Calculated properties

With r2SCAN+rVV10, we obtain for SrGaSiH (space group P3m1) a mass per unit volume of 4.19 g/cm^3, a signed distance to the hull of all other phases (positive above) of -21 meV per atom and a cohesive energy per atom of 3.56 eV atom⁻¹. Calculations on Ba7PbNb16O48 (space group Fmm2) with r2SCANh yield a mean atomic volume of 13.9 Å^3/atom. Calculations on NaSmTe2 (space group R-3m) with HSE06 (remark: 4f levels left out) yield a theoretical band gap of 1.72 eV. With r²SCAN, we obtain for Cu2Hg3S4 (space group P21/c) a mass per unit volume of 6.91 g/cm^3, a signed distance to the hull of all other phases (positive above) of 67 meV per atom and a cohesive energy per atom of 2.50 eV atom⁻¹. Calculations on hydrogen at an interstitial site in Hf2Te3 (space group R-3) with r2SCAN+rVV10 yield an interstitial hydrogen binding energy of -0.08 eV, a volume occupied by a single inserted H atom of 5.1 Å³ and a total magnetic moment of the cell with one extra H atom relative to the pristine cell of 0.00 μ_B. With the study of adsorption in HSE06 (starting from r2SCAN's structures), we obtain for a (201) slab of Tm2Cu2Hg (space group P4/mbm) a H adsorption energy (HSE06) of -0.82 eV, a N adsorption energy (HSE06) of -1.65 eV and a hydrogen adsorption energy minus nitrogen adsorption energy with the HSE06 hybrid functional of 0.829 eV. Calculations on LuTa3O9 (space group P21/m) with r²SCAN yield a mean atomic volume of 12.2 Å^3/atom. Calculations on BaIn2P2 (space group P21/m) with HSE06 yield a theoretical band gap of 0.95 eV.